LDA run on Ti4NbVSi4 (P4/m) (remark: doubtful: it includes the strain energy of another functional's geometry) finished: enthalpy of mixing ΔH_mix from the P4/mbm end members Ti₂NbSi₂ and Ti₂VSi₂ = 7.197 meV/atom